Simulation summary

| compound | space group | case | method | remark | result | experiment |
|---|---|---|---|---|---|---|
| tetragonal lithium yttrium fluoride | - | (001) face, 13.3 Å film | HSE06 | - | electron affinity 1.30 eV | - |
| orthorhombic RuNiAl12 | No. 38 | neutral Ni interstitial, 28-atom cell, from the pure elements | LAK | doubtful: it includes the strain energy of another functional's geometry | formation energy -0.55 eV | - |
| Nb2AsP | Imm2 | (010) surface, 5.1 Å film | PBEsol | - | surface energy per unit area 2.66 J m-2 | - |
| orthorhombic La2Zn3Ga4Sn | No. 21 | Li replacing Ga (site 2 of 3), 1 in 12 | PBEsol | - | substitution energy E_sub 0.33 eV | - |
| tetragonal AuCu | No. 141 | (100) face, 11.3 Å film | rev-vdW-DF2 | - | calculated bandgap energy 0.00 eV | - |
| trigonal Ga3N2As | No. 156 | - | r²SCAN | - | electronic DOS in a window of about ±0.4 eV centered on the Fermi energy 0.082 states/eV per atom | - |
| corundum-type indium sulphide | - | Cu replacing In, 1 in 12 | vdW-DF-C09 | - | total spin magnetic moment of the cell 0.042 μ_B; largest on-site spin moment 0.010 μ_B | - |
| quartz (silicon dioxide) | No. 154 | (0001) face, 9.1 Å film | LDA | - | electron affinity 4.49 eV | SiO2 (phase not stated): electron affinity 0.9 eV |
| Sc2Ag2Ti2Se5S3 | Cm | - | HSE06 | doubtful: it includes the strain energy of another functional's geometry | formation enthalpy -1.32 eV atom⁻¹ | - |
| HfZrPtS6 | P3m1 | As substituting for S (site 5 of 6), 1 in 24 | rVV10 | - | total spin magnetic moment of the cell 0.938 μ_B; largest on-site spin moment 0.200 μ_B | - |
| trigonal MgAcReO6 | No. 149 | (11-20) face, 7.9 Å film | HSEsol | - | electron affinity 5.14 eV | - |
| tetragonal LiCuAlGaSe4 | No. 82 | - | PBEsol+D3 | - | average electron effective mass 0.15 m₀ | - |
| tetragonal RuCo2Ni3Al6 | No. 107 | neutral Co on the Ni site (site 3 of 3), 24-atom cell | rev-vdW-DF2 | - | electronic DOS in a window of about ±0.4 eV centered on the Fermi energy 0.507 states/eV per atom; spin polarization near the Fermi level 2.65 %; total spin magnetic moment of the cell 1.444 μ_B; largest on-site spin moment 0.308 μ_B | - |
| monoclinic AuAlS2 | No. 15 | (001) face, 11.7 Å film | HSE12s | - | calculated bandgap energy 2.56 eV | - |
| orthorhombic tantalum(V) oxide | No. 65 | Pd replacing Ta, 1 in 8 | PBEsol+DMFT | - | long-time d-shell moment in the paramagnet (maximum over sites) 0.119 μ_B; maximum instantaneous local moment of a d shell 1.154 μ_B | - |
| tetragonal MgHfZn | No. 129 | (100) face, 4.8 Å film | HSEsol+SOC | doubtful: it includes the strain energy of another functional's geometry | surface energy per unit area 1.51 J m-2 | - |